DFT results

K2VPbAs2 (Ibam) by PBE -> energy of formation -0.26 eV per atom
VGeSi (Fdd2) by MACE-MPA-0 (machine-learned potential) -> energy of formation -0.30 eV per atom
TiNb2Si6 (C222) by PBEsol -> energy of formation -0.67 eV per atom
ScInN2 (Pmmn) by RPBE -> energy of formation -0.60 eV per atom
SrCd2Sb2 (P-3m1) by PBE+D3(BJ) -> energy of formation -0.48 eV per atom
MgZn4O5 (P63mc) by PBEsol -> energy of formation -1.73 eV per atom
La2OsCo3 (P63/mmc) by PBE -> energy of formation -0.05 eV per atom
Sr3Bi2O8 (R-3m) by PBE (remark: doubtful: it includes the strain energy of another functional's geometry) -> energy of formation -1.73 eV per atom
Ge2ZrTiO6 (P4mm) by LDA -> energy of formation -2.55 eV per atom
CdNi2Cl6, 2D sheet by vdW-DF2 -> energy of formation -1.05 eV per atom
Fe2Co4TlGa (R-3m) by PET-OMat-S (machine-learned potential) -> energy of formation 0.08 eV per atom
TlScZr2O6 (Amm2) by PBE (remark: doubtful: it includes the strain energy of another functional's geometry) -> energy of formation -2.80 eV per atom
BiScAl2O6 (R3) by PBEsol -> energy of formation -2.70 eV per atom
Sr2TaSnO6 (P4/mmm) by SevenNet-0 (machine-learned potential) -> energy of formation -2.57 eV per atom
Sr2ZrTiO6 (P4mm) by SevenNet-l3i5 (machine-learned potential) -> energy of formation -3.17 eV per atom
InAlO3 (P63/mmc) by r2SCAN (remark: doubtful: it includes the strain energy of another functional's geometry) -> energy of formation -2.59 eV per atom
Li4InVO6 (Cm) by PBE -> energy of formation -2.05 eV per atom
GeSSe (P3m1) by PBE+D3(BJ) -> energy of formation -0.23 eV per atom
BaCaMg2O4 (P4/mmm) by PBE -> energy of formation -2.40 eV per atom
MoAs2 (C2/m), started as C2 by PBEsol -> energy of formation -0.32 eV per atom
CdBe3Te4 (Cm) by LDA (remark: doubtful: it includes the strain energy of another functional's geometry) -> energy of formation -0.30 eV per atom
TaMn6Al3As3 (P-6m2) by PET-OMat-S (machine-learned potential) -> energy of formation -0.24 eV per atom
Er2Ni2Tl (P4/mbm) by PBE -> energy of formation -0.45 eV per atom
W2C (Pbcn) by PET-OMAD-S (machine-learned potential) -> energy of formation -0.07 eV per atom [expt.: W2C (hexagonal): formation enthalpy -26.4 kJ/mol (298 K)]
CoNi (P63/mmc) by MACE-MPA-0 (machine-learned potential) -> energy of formation 0.01 eV per atom
SrCaRuO4 (I4mm) by PBEsol -> energy of formation -2.19 eV per atom
HfZr2S6 (P-3m1) by PBE (remark: doubtful: it includes the strain energy of another functional's geometry) -> energy of formation -1.28 eV per atom
HfCrN2 (P4/mmm) by PET-OMat-S (machine-learned potential) -> energy of formation -1.12 eV per atom
PbLa2HfO6 (P21/c) by LDA -> energy of formation -3.32 eV per atom
KLiMoO4 (Cm) by PBE -> energy of formation -2.12 eV per atom
RhRu4 (R-3m) by PET-OMat-S (machine-learned potential) -> energy of formation 0.08 eV per atom
MnCuTe2 (P4/mmm) by r2SCAN (remark: doubtful: it includes the strain energy of another functional's geometry) -> energy of formation -0.19 eV per atom